## Ca-Al compound CaAl5 (Cmcm)
r2SCAN results
density: 2.40 g/cm³
energy above the convex hull of competing phases: 38 meV per atom
cohesive energy: 3.48 eV/atom
DOS at the Fermi level: 0.38 per eV per atom

## Ag4Cu8WP3S16 (Cm)
r2SCAN results
density: 4.78 g/cm³
energy above the convex hull of competing phases: 42 meV per atom
cohesive energy: 3.70 eV/atom

## Pt-Ag-In compound Pt2AgIn (P4/mmm)
r2SCAN results
density: 15.26 g/cm³
energy above the convex hull of competing phases: 22 meV per atom
cohesive energy: 4.52 eV/atom
DOS at the Fermi level: 0.25 per eV per atom

## Dy-Cu-Be compound DyCu4Be (P-6m2)
r2SCAN results
density: 8.47 g/cm³
energy above the convex hull of competing phases: 38 meV per atom
DOS at the Fermi level: 0.57 per eV per atom